Calculated properties

hafnium titanium nitride (Hf2Ti2N3) (space group C2/m, monoclinic), (001)-oriented surface, 10.1 Å thick film by DFT-HSE06 (remark: doubtful: it includes the strain energy of another functional's geometry) -> E_surf 2.13 J m-2
Sc-Co-Au compound Sc4Co2Au (space group R-3m, rhombohedral), (0001)-oriented surface, 14.2 Å thick film by DFT (LDA) (remark: doubtful: it includes the strain energy of another functional's geometry) -> E_surf 1.40 J m-2
Pd-Cu-Al compound Pd4CuAl3 (space group P4/mmm, tetragonal), (110)-oriented surface, 10.7 Å thick film by DFT-r2SCAN -> E_surf 1.40 J m-2
L12 TiAl3 (space group Pm-3m), (111) surface, 9.1 Å film by DFT-PBEsol -> E_surf 1.16 J m-2
Ta-Mn-Co compound TaMnCo2 (space group Fm-3m, cubic), (110)-oriented surface, 6.2 Å thick film by HISS (remark: doubtful: it includes the strain energy of another functional's geometry) -> E_surf 2.68 J m-2
Nb6MoRu (space group I4/mmm), (100) surface, 9.1 Å film by DFT-r2SCAN -> E_surf 2.53 J m-2
MoAl2 (space group Cmcm), (001) surface, 9.2 Å film by HISS (remark: doubtful: it includes the strain energy of another functional's geometry) -> E_surf 2.60 J m-2
Ta3O7F(010) (space group Cmmm, orthorhombic), 10.7 Å thick film by DFT-PBEsol -> E_surf 1.23 J m-2